compound & symmetry & system & method & remark & result \\
\hline
Sc4Si7 & P-6m2 & - & r²SCAN & - & intermediate principal plasma energy normalized to the largest 1; solar absorptivity of a planar surface 38 %; visible light transmission (VLT) at 10 nm film thickness 18 %; plasmonic quality factor −ε_1/ε_2 at 633 nm 0.09; reflectance at 633 nm 60 %; absolute reflectance anisotropy between polarizations at 633 nm 7 points \\
1T-SiTe2 & P-3m1 & wavelength: 1240, thickness: 10 & r²SCAN & - & minimum plasma frequency over polarization directions 2.10 eV; intermediate principal plasma energy normalized to the largest 1; reflectance at 1240 nm 50 %; plasmonic quality factor −ε_1/ε_2 at 1240 nm 0.00; lightness index L* 67; CIELAB red–green component 12 \\
Ni8Mg3Dy & R3m & - & r²SCAN, with independent particles & - & film extinction coefficient at 193 nm 1.88; 193 nm refractive index (RI) of the film 0.98 \\
sodium cuprate(III) & C2/m & - & BSE on r²SCAN & - & linear dichroism at the O 1s absorption edge 5.09 Mb; BSE core-exciton binding energy of the first O K-edge peak 1.7 eV \\
cadmium pertechnetate & P-3m1 & - & HSE06 with spin-orbit coupling where it matters, at 300 K & - & m*_DOS,h (HSE06) 12.07 m₀ \\
SnGa2InO6 & Pnnm & (010) face & r²SCAN & - & E_surf 0.59 J/m² \\
Mg2HfN2 & P63mc & spin-orbit: if heavy & Ziman's formula (on r²SCAN's electron-phonon coupling, with PBEsol's spin-orbit correction) & - & temperature coefficient of the phonon-limited resistivity at 300 K (r2SCAN, with any spin-orbit correction) 0.479 % per K \\
Cr2Ni2Ge2O9 & P-3c1 & (0001) face & r²SCAN & may be polar & E_surf 1.38 J/m² \\